{"compound": "InAlP2", "space_group": "P-4m2", "system": "K on In's site, in the growth that favours it most, with chemical potentials relative to the elements of -0.84 eV for K and -0.37 eV for In", "method": "r²SCAN with HSE06 band edges", "remark": "not checked against measurements", "formation energy with Fermi level at valence band top (charge +1) [eV]": 3.48, "formation energy with Fermi level at valence band top (charge 0) [eV]": 3.99, "formation energy with Fermi level at valence band top (charge -1) [eV]": 4.73, "formation energy with Fermi level at valence band top (charge -2) [eV]": 5.99, "formation energy with Fermi level in mid gap [eV]": 3.59}
{"compound": "bare Rh(111)", "system": "Cl atom (bonded to Si, and to Rh of the surface; one of 2 alike) of intact adsorbed SiMe2Cl2, coverage 1.01 per nm²", "method": "RPBE ΔSCF on r²SCAN+rVV10 geometries", "remark": "not checked against measurements; at best metastable, as a reacted form is lower", "core-level Cl 2p3/2 binding-energy shift (relative to Cl bonded to Si in gaseous SiMe2Cl2, after adding the adsorbate-free surface's work function) [eV]": -0.68}
{"compound": "SiCl4* → SiCl3* + Cl* on Si-terminated C54-TiSi2(111) with preadsorbed C6H6 at 1.7 nm⁻²", "system": "periodic surface cell of 1.82 square nanometres", "method": "RPBE//rev-vdW-DF2", "remark": "the reactant is unbound in this method, so this means little", "activation barrier from the adsorbed reactant [eV]": 0.87}
{"compound": "reaction RuCl4* + H* → RuCl3* + HCl* on Ru/Si-terminated CsCl-type RuSi(110) precovered with 12.3 H per nm²", "system": "periodic surface cell of 0.97 square nanometres", "method": "optB88-vdW//rev-vdW-DF2", "remark": "the same calculation in rev-vdW-DF2 missed its lab check on clean surfaces' barriers; the surface itself rearranges; the layer rearranges into a higher form than its reference, and a lower one may exist", "activation barrier from the separately adsorbed reactants [eV]": 0.78}
{"compound": "α-cristobalite SiO2(101) surface with 4.9 single silanol groups per nm²", "system": "band of the rock of CH2 bonded to C and N (mixed with the rock of CH3 bonded to C; one mode per cell) at the reacting site before the step O-Hf(NEtMe)(OH)2* + H2O → O-Hf(OH)3* + HNEtMe (earlier: Hf(NEtMe)4 binds at O-H and loses NEtMe as HNEtMe, then H2O replaces the grafted group's NEtMe with OH, releasing HNEtMe (twice)), slab model with a cell area of 1.6 nm²", "method": "rev-vdW-DF2", "remark": "not checked against measurements", "infrared intensity (per cell, field normal to the surface) [km/mol]": 2.1}
{"compound": "glassy Ga2O3", "system": "Ga atom (bonded to 5 O; 3.82 Å from the defect) at interstitial H (charge -1; as H on metal; nearest metals Ga at 1.6 Å, Ga at 2.5 Å, Ga at 3.0 Å, Ga at 3.2 Å and Ga at 3.3 Å)", "method": "LAK on r²SCAN geometries", "remark": "such values missed their lab check; a learned potential made the glass; usually not the lowest form at this charge; includes a lasting rearrangement of the glass", "quadrupole coupling C_Q of ⁷¹Ga [MHz]": 11.5}
{"compound": "amorphous TiSi2O6", "system": "reaction Ti-O + NH3 → Ti-NH2 + H-O of one molecule with one Ti-O bond, at one 2.18 Å bond picked for a low product, with the attacked Ti bonded to 6 O, and the leaving O to 3 Ti at angles of 92° and 98° to the bond", "method": "rev-vdW-DF2 on r²SCAN+rVV10 geometries", "remark": "barely checked against measurements; a learned potential made the glass; other bonds change too; probably about 0.2 eV too low, to judge by coupled cluster on molecules; the search is unsure in glasses with a metal", "transition-state energy (relative to the free gas and the empty glass) [eV]": 0.36}
{"compound": "a-Al2O3/a-SiO2 interface with a nearby oxygen vacancy", "system": "5.2 Å into the amorphous Al2O3 from interface 1, total charge 0, reaction: among the atoms of the O vacancy + H2, a step that breaks Al-O, Al-H, Al-H, Al-O, Al-H and Al-O and forms Al-O, Al-O, Al-O and Al-H", "method": "r2SCAN meta-GGA", "remark": "one path at one site in one model; a more direct path may be much lower; more than one step, with one saddle converged; not checked against measurements", "energy of the transition state relative to the neutral site alone and H2 in the gas [eV]": -0.48}
{"compound": "alpha-Al2O3", "space_group": "R-3c", "system": "interstitial Mo, charge +1, spin 1/2, about Ci symmetry, nucleus: O with 4 Al at 1.87 to 2.17 Å and 1 Mo at 2.12 Å, 2.12 Å from the atom with the most spin, mean of 2 alike", "method": "DD-PBE0 on HSE06 geometries", "isotropic ¹⁷O hyperfine coupling a [MHz]": -1.33, "axial ¹⁷O hyperfine coupling b (A∥ = a + 2b) [MHz]": -5.41, "quadrupole coupling eQVzz/h of ¹⁷O [MHz]": -1.18, "net spin on the atom (in its Voronoi cell) [electrons]": 0.042}
{"compound": "interstitial O near the interface of amorphous Al2O3 on bixbyite In2O3(001)", "system": "0.0 Å into the amorphous Al2O3 from interface 2, bonded to 2 Al + 1 O at charge +2, bonded to 4 In at charge -2", "method": "HSE06 hybrid DFT", "remark": "one site in one model; a metastable level; the defect moves or rebonds away from this site; its depth differs with its charge; this method missed its lab check", "transition level above valence band of bixbyite In2O3 (-1/-2) [eV]": 2.13, "transition level below conduction band of bixbyite In2O3 (-1/-2) [eV]": 0.48, "transition level above valence band of amorphous Al2O3 (-1/-2) [eV]": 1.66, "transition level below conduction band of amorphous Al2O3 (-1/-2) [eV]": 3.78}
{"compound": "NbN", "space_group": "P-6m2", "system": "V_N–C complex, 6 Nb and 2 N around the carbon atom", "method": "r²SCAN+rVV10 on rescaled r²SCAN geometries", "remark": "not checked against measurements", "binding energy of interstitial C to the vacancy (positive if they attract, without zero-point energy) [eV]": 8.14, "binding energy of interstitial C to the vacancy (positive if they attract, with zero-point energy from r2SCAN) [eV]": 8.17}
{"compound": "vacancy on the P site near the interface of Al2O3 and In-terminated InP (001)", "system": "InP side of interface 1 (upper cation-terminated (001) face, against Al2O3), 2.0 Å deep, coordinated by 4 In", "method": "HISS", "remark": "one site in one model; includes a wider rearrangement of the stack; a charge may be bound only by the small cell; the same calculation in HSE06 missed its lab check", "effective correlation energy U (charge +1) [eV]": 1.87}